At the HSE06 ΔSCF on r²SCAN geometries level, a S–H defect pair (S_N–Hᵢ) in cubic boron nitride (charge 0, atom: N with 4 B at 1.54 to 1.57 Å, 1.9 Å from the defect) (remark: such values missed their lab check) shows a binding-energy shift of the N 1s photoemission peak from its position in the defect-free material of -0.47 eV. At the PBEsol ΔSCF on r²SCAN+rVV10 geometries level, an N atom (bonded to 2 C and Sn, and to Ga of the surface; one of 2 alike) of intact adsorbed Sn(NMe2)4 on clean GaN(10-10) slab (at a coverage of 1.01/nm²) (remark: not checked against measurements) shows a ΔEB(N 1s) vs. gas-phase Sn[N(CH3)2]4 (N bonded to 2 C and Sn) of 0.15 eV. At the HSE06 ΔSCF on r²SCAN+rVV10 geometries level, an N atom (in C8H23N4Ta; bonded to 2 C and Ta; accepting an H bond from O; one of 3 alike) of the adsorbed product of the step O-Ta(NMe2)4* + H → O-Ta(NMe2)3(NMeCH2)* + H2 (earlier: Ta(NMe2)5 binds at O-H and loses NMe2 as HNMe2) on hydroxylated α-cristobalite SiO₂(101) (single silanols, 4.9 OH/nm²) (at a coverage of 0.61/nm²) (remark: not checked against measurements; the product may have lower forms) shows a N 1s BE shift, ref. N bonded to 2 C and Ta in gaseous Ta(NMe2)5, averaged over 5 such atoms of 0.62 eV. According to r²SCAN ΔSCF on r²SCAN+rVV10 geometries, an N atom (in C2H6HfN; bonded to 2 C and Hf) of the adsorbed product of the step O-H* + (O)2Hf(NMe2)2* → (O)3Hf(NMe2)* + HNMe2 (earlier: Hf(NMe2)4 binds at O-H and loses NMe2 as HNMe2, then the grafted group loses NMe2 as HNMe2 to another O-H) on hydroxylated monoclinic HfO2(001), with 7.6 bridging OH per nm² (coverage 0.95 per nm²) (remark: not checked against measurements; the product may have lower forms) has a N 1s binding energy minus that of N bonded to 2 C and one Hf in Hf(NMe2)4 gas of -0.61 eV, a N 1s core-level shift in the initial-state approximation, referenced to N bonded to 2 C and Hf in gas-phase Hf[N(CH3)2]4 of 0.20 eV and a screening component of ΔEB(N 1s) vs. N bound to 2 C and Hf in TDMAH vapor of -0.81 eV. According to PBEsol ΔSCF on r²SCAN geometries, an N atom (bonded to 1 Si at 1.86 Å and 5 Ti at 2.10 to 2.45 Å; bonded to the added Si; 0.9 Å into the electrode from the electrode's outer plane that the polarization points towards) at Si on Ti's site (in the electrode's outer plane that the polarization points towards) in a stack of TiN(111)/orthorhombic Hf₀.₅Zr₀.₅O₂/TiN(111) stack with 5.6 additional O atoms per nm² (remark: atoms' shifts narrowly missed their lab check; one small model of the interface; the oxide has a head-to-head domain wall) has a N 1s CLS vs. the same atom with the defect absent of -0.15 eV, a N 1s initial-state shift referenced to the same atom without the defect of -0.22 eV and a screening part of the defect-induced N 1s core-level shift (same atom, with vs. without the defect) of 0.07 eV. At the HSE06 ΔSCF level, an N atom (bonded to 1 Si at 1.76 Å and 3 Ga at 1.93 to 2.00 Å; 2.0 Å from the defect's centre; 0.9 Å into the GaN from the interface) at a Ga dangling bond (backed by three N) (charge 0; spin moment 1 μB; 0.7 Å into the GaN from the interface) in a stack of SiO2 on GaN(1-100) (remark: atoms' shifts narrowly missed their lab check; one small model of the interface; the mean of any spin-split line) shows a N 1s CLS vs. the same atom with the defect absent of -0.05 eV.